Simulation summary

| Compound | Space group | Case | Theory | Remark | Indium-115 isotropic HFC constant [MHz] | b(¹¹⁵In) (A∥ = a + 2b) [MHz] |
|---|---|---|---|---|---|---|
| bixbyite In2O3 | Ia-3 | Ga on In's site next to Mg on In's site, charge 0, spin 1/2, on the In site with 6 O at a mean 2.18 Å and the In site with 6 O at a mean 2.19 Å, about C1 symmetry, nucleus: In with 6 O at 2.18 to 2.20 Å, 3.78 Å from the atom with the most spin | r2SCAN on HSE06 geometries | a lower, rearranged state exists; the isotropic part lacks core polarization | -35.6 | -0.78 |